Calculated properties

BaCaInZn(110) surface (F$\bar{4}$3m), 8.3 Å film
functional: HSE06
N(E) within ~0.2 eV of E$_F$: 0.625 states/eV per atom